Crystal, Space group, System, Theory, Result
Nb2FeB2, P4/mbm, "(100) face, Fe-terminated, with B beneath and, on the other side, B-terminated, with Nb beneath", r2SCAN meta-GGA, surface energy averaged over both terminations 3.26 J/m²; half the trace of the mean surface stress tensor (tensile positive) 2.4 N/m
LaFeGe3, I4mm, "(101) face, terminated by a half-occupied layer of La, with Ge beneath", r2SCAN meta-GGA, surface energy averaged over both terminations 1.16 J/m²; half the trace of the mean surface stress tensor (tensile positive) 1.5 N/m
Ba2MnScS5, Cmc2_1, "(001) face, Ba-terminated, with S beneath and, on the other side, S-terminated, with Ba beneath", r2SCAN+rVV10, surface energy averaged over both terminations 0.80 J/m²; half the trace of the mean surface stress tensor (tensile positive) 0.6 N/m
Sc3FeC4, Immm, "(101) face, Sc-terminated, with Sc and 2 C beneath and, on the other side, Sc-terminated, with 2 C beneath", r2SCAN meta-GGA, surface energy averaged over both terminations 2.21 J/m²; half the trace of the mean surface stress tensor (tensile positive) 1.2 N/m
SrGe7P12, R-3, "(10-11) face, Sr-terminated, with Ge beneath and, on the other side, Ge-terminated, with P beneath", r2SCAN meta-GGA, surface energy averaged over both terminations 0.55 J/m²; half the trace of the mean surface stress tensor (tensile positive) 0.2 N/m
MgIrPdSn, F-43m, "(111) surface, ending in half a plane of Pd over Sn and, on the other side, ending in half a plane of Pd over Mg", r2SCAN meta-GGA, surface energy averaged over both terminations 1.18 J/m²; half the trace of the mean surface stress tensor (tensile positive) 2.6 N/m
LaPtIn, P-62m, "(11-21) face, terminated by a half-occupied layer of PtIn, with 2 Pt beneath and, on the other side, terminated by a half-occupied layer of PtIn, with La beneath", r2SCAN meta-GGA, surface energy averaged over both terminations 1.06 J/m²; half the trace of the mean surface stress tensor (tensile positive) 1.0 N/m
AgCuCdGeSe4, I-4, "(103) face, Se-terminated, with Ge beneath and, on the other side, Ag-terminated, with Se beneath", r2SCAN+rVV10, surface energy averaged over both terminations 0.51 J/m²; half the trace of the mean surface stress tensor (tensile positive) 0.7 N/m
Sc3SiSe2, C2/c, "(110) face, terminated by a half-occupied layer of Se, with Sc beneath", r2SCAN meta-GGA, surface energy averaged over both terminations 1.06 J/m²; half the trace of the mean surface stress tensor (tensile positive) 0.4 N/m
MgSi23, Pm-3n, "(111) face, Si-terminated, with Mg and 3 Si beneath and, on the other side, Si-terminated, with 3 Si beneath", r2SCAN meta-GGA, surface energy averaged over both terminations 1.06 J/m²; half the trace of the mean surface stress tensor (tensile positive) -0.4 N/m
MgAu5Ga, P4/mmm, "(100) face, MgAu2-terminated, with Au3Ga beneath and, on the other side, Au3Ga-terminated, with MgAu2 beneath", r2SCAN meta-GGA, surface energy averaged over both terminations 0.96 J/m²; half the trace of the mean surface stress tensor (tensile positive) 1.6 N/m
ScIr3B4, P6_3/m, "(11-20) face, Sc2B2-terminated, with B beneath and, on the other side, B-terminated, with Ir beneath", r2SCAN meta-GGA, surface energy averaged over both terminations 2.59 J/m²; half the trace of the mean surface stress tensor (tensile positive) 2.6 N/m
Nb3Te4, P6_3/m, "(11-20) face, Te-terminated, with Nb (out of NbTe2), NbTe (out of NbTe2) and Te beneath and, on the other side, Nb-terminated, with Te (out of NbTe2), 2 Te (out of NbTe2), Nb and Nb beneath", r2SCAN+rVV10, surface energy averaged over both terminations 0.80 J/m²; half the trace of the mean surface stress tensor (tensile positive) 0.7 N/m
CuPt-ordered In0.5Ga0.5P, R3m, "(01-18) face, P-terminated, with InGaP beneath and, on the other side, InGaP-terminated, with P beneath", r2SCAN meta-GGA, surface energy averaged over both terminations 0.74 J/m²; half the trace of the mean surface stress tensor (tensile positive) 0.5 N/m
Ba2LaCu2CoO7, Pmmm, "(010) surface, ending in Ba2LaO3 over Cu2CoO4 and, on the other side, ending in Cu2CoO4 over Ba2LaO3", r2SCAN meta-GGA, surface energy averaged over both terminations 0.97 J/m²; half the trace of the mean surface stress tensor (tensile positive) 2.1 N/m
W3Mo, P4/mmm, "(110) surface, ending in half a plane of WMo over 2 W", r2SCAN meta-GGA, surface energy averaged over both terminations 4.10 J/m²; half the trace of the mean surface stress tensor (tensile positive) 3.1 N/m
MnSc2Se4, Fd-3m, "(100) surface, ending in half a plane of Mn over Sc2Se4", r2SCAN meta-GGA, surface energy averaged over both terminations 0.52 J/m²; energy of occupied surface states above the valence band maximum 0.17 eV; half the trace of the mean surface stress tensor (tensile positive) 0.7 N/m
LaMnCuGe2, I-4m2, "(101) face, terminated by a half-occupied layer of La, with Mn beneath and, on the other side, terminated by a half-occupied layer of La, with Cu beneath", r2SCAN meta-GGA, surface energy averaged over both terminations 1.39 J/m²; half the trace of the mean surface stress tensor (tensile positive) 0.8 N/m
cubic double perovskite strontium chromium rhenium oxide, -, "(111) face, SrO3-terminated, with Re beneath and, on the other side, Cr-terminated, with SrO3 beneath", r2SCAN meta-GGA, surface energy averaged over both terminations 1.62 J/m²; half the trace of the mean surface stress tensor (tensile positive) -1.0 N/m
In3Se2, Fdd2, "(111) surface, ending in In over In and Se and, on the other side, ending in In over Se and In", r2SCAN+rVV10, surface energy averaged over both terminations 0.43 J/m²; half the trace of the mean surface stress tensor (tensile positive) -0.4 N/m
DyP5, P2_1/m, "(010) face, DyP-terminated, with P beneath and, on the other side, P-terminated, with P and P beneath", r2SCAN meta-GGA, surface energy averaged over both terminations 0.97 J/m²; energy of occupied surface states above the valence band maximum 0.18 eV; half the trace of the mean surface stress tensor (tensile positive) 1.1 N/m
La2Ti3O9, C2/m, "(31-3) surface, ending in half a plane of O over La2Ti3O3", r2SCAN meta-GGA, surface energy averaged over both terminations 1.10 J/m²; half the trace of the mean surface stress tensor (tensile positive) 0.3 N/m
Mg23Al30, R-3, "(01-12) surface, ending in Mg over Al (out of MgAl) and Al and, on the other side, ending in Mg (out of MgAl) over MgAl and Al", r2SCAN meta-GGA, surface energy averaged over both terminations 0.85 J/m²; half the trace of the mean surface stress tensor (tensile positive) 1.0 N/m
Ca2PtO4, Pbam, "(010) face, O-terminated, with Pt beneath and, on the other side, Ca-terminated, with O beneath", r2SCAN meta-GGA, surface energy averaged over both terminations 1.49 J/m²; energy of occupied surface states above the valence band maximum 0.23 eV; E_CBM − ESS (lowest unoccupied surface state) 0.33 eV; half the trace of the mean surface stress tensor (tensile positive) -0.5 N/m